Simulation summary

Task: estimate the DFT (PBEsol) result for the NbZr(001) surface (P2$_1$/m) (slab thickness = 11.3 Å).
Answer: E$_{surf}$ 1.81 J m-2

Task: estimate the PET-OMat-S (machine-learned potential) result for the (100) surface of CeFeSi (P4/nmm) (4.0 Å film).
Answer: E$_{surf}$ 1.26 J m-2

Task: estimate the DFT (PBE) result for the chalcopyrite MgSiN$_2$(110) surface (slab thickness = 9.8 Å).
Answer: E$_{surf}$ 2.02 J m-2

Q: What does PET-OMat-S (machine-learned potential) give for the (100) surface of ZrNiSi2 (Pmn21) (7.7 Å film)?
A: The E$_{surf}$ is 1.38 J m-2.

Task: estimate the r2SCAN meta-GGA result for the HfO$_2$(100) surface (P4$_2$/nmc) (slab thickness = 8.9 Å) (remark: doubtful: it includes the strain energy of another functional's geometry).
Answer: E$_{surf}$ 1.77 J m-2

Q: What does DFT-LDA give for the ZnNiS$_4$(010) surface (P2$_1$/c) (slab thickness = 5.7 Å)?
A: The E$_{surf}$ is 0.58 J m-2.

Task: estimate the PET-OMat-S (machine-learned potential) result for the (11-20) surface of PbSb2O6-type SrSb2O6 (P-31m) (10.7 Å film).
Answer: E$_{surf}$ 1.14 J m-2

Q: What does DFT (PBEsol) give for the AuCo$_3$(111) surface (Pm-3m) (slab thickness = 8.4 Å)?
A: The E$_{surf}$ is 1.81 J m-2.